Computed values

DFT (PBE) run on Li2Ni2ZnGa3 (Pn-3m) finished: total magnetic moment per atom = 0.00 μB/atom
r2SCAN0 run on K3AcBr6 (R3) finished: total magnetic moment per atom = 0.00 μB/atom
DFT (r2SCAN) run on Ir2P (Fm-3m) finished: total magnetic moment per atom = 0.00 μB/atom
DFT (PBE) run on Dy3HgC (Pm-3m) (remark: 4f moments left out) finished: total magnetic moment per atom = 0.13 μB/atom
PBE+D3 run on AgSe2O5 (C2/c) (remark: the magnetic order is undecided) finished: total magnetic moment per atom = 0.00 μB/atom
DFT (PBE) run on zinc-blende ZnSe (F-43m) finished: total magnetic moment per atom = 0.00 μB/atom
r2SCAN+rVV10 run on TiBe2ZnGe2 (P4mm) finished: total magnetic moment per atom = 0.00 μB/atom
r2SCAN+rVV10 run on MnGa2 (Cmmm) finished: total magnetic moment per atom = 0.00 μB/atom
DFT (r2SCAN) run on Li5Ca3MnN6 (P31m) finished: total magnetic moment per atom = 0.00 μB/atom
r2SCAN+rVV10 run on NbReO6 (P-1) finished: total magnetic moment per atom = 0.00 μB/atom
r2SCAN+U run on SrMn3O4 (R-3m) (remark: the magnetic order is undecided) finished: total magnetic moment per atom = 0.00 μB/atom
r2SCANh run on MoO3-II (P21/m) finished: total magnetic moment per atom = 0.00 μB/atom